DFT results

1. an O vacancy with added 2 F near the interface of amorphous Al2O3 on amorphous InGaZnO4, 0.4 Å into the amorphous Al2O3 from interface 2: HSE (remark: one site in one model; includes a wider rearrangement of the stack; an unsure charge correction; a lower structure may be missing; not checked against measurements) dissociation energy into 2 separate interstitial F atoms 4.2 Å into amorphous Al2O3 (positive if bound), Fermi level at the valence band maximum of amorphous InGaZnO4 1.97 eV, dissociation energy into 2 separate interstitial F atoms 4.2 Å into amorphous Al2O3 (positive if bound), Fermi level at midgap in amorphous InGaZnO4 1.97 eV, binding energy (positive if bound) relative to 2 separate atoms of interstitial F 4.2 Å into the amorphous Al2O3, Fermi level at the CBM of amorphous InGaZnO4 1.97 eV